{"formula": "cubic IrCoGe₂", "sg": "Fm3̄m", "case": "(110) facet, slab thickness = 8.5 Å", "xc": "HSE", "theoretical band gap [eV]": 0.00}
{"formula": "rhombohedral AgInSeTe", "sg": "R3m", "xc": "HSE", "theoretical band gap [eV]": 0.00}
{"formula": "monoclinic FePdNi₄", "sg": "C2/m", "case": "(100) facet, slab thickness = 15.1 Å", "xc": "HSEsol", "theoretical band gap [eV]": 0.00}
{"formula": "SrInP", "sg": "P4/nmm", "case": "(110) surface, 9.1 Å film", "xc": "HSE12", "theoretical band gap [eV]": 0.00}
{"formula": "Pt₂Sn₅", "case": "(101̄1)-oriented slab, thickness of about 8 Å, with substitution of the outermost Sn by Ge", "xc": "HSE", "theoretical band gap [eV]": 0.00}
{"formula": "Pd3Ag2Hg2", "sg": "C2/c", "xc": "r²SCAN", "theoretical band gap [eV]": 0.00}
{"formula": "monoclinic RbKSe₅", "sg": "Cm", "case": "(010) facet, slab thickness = 12.6 Å", "xc": "DFT-LDA", "theoretical band gap [eV]": 0.81}
{"formula": "monoclinic CoNiCu₄", "sg": "Cm", "case": "(010) facet, slab thickness = 6.1 Å", "xc": "HSE", "theoretical band gap [eV]": 0.00}
{"formula": "monoclinic ordered Zr₀.₅Ti₀.₅S₂", "sg": "P2/m", "case": "2D sheet, 1 monolayer", "xc": "BEEF-vdW", "theoretical band gap [eV]": 0.55}
{"formula": "orthorhombic CaRu₂Ga₃", "sg": "Cmcm", "case": "(110) facet, slab thickness = 6.0 Å", "xc": "PBEsol+DMFT", "theoretical band gap [eV]": 0.00}
{"formula": "MgTaGe", "case": "(001)-oriented slab, about 14 Å thick, orientation given in the ordered crystal's axes, with aluminum in place of the outermost magnesium", "xc": "PBEsol+SOC", "theoretical band gap [eV]": 0.00}
{"formula": "monoclinic RuCuO₄", "sg": "P2₁/c", "xc": "HSE", "theoretical band gap [eV]": 0.00}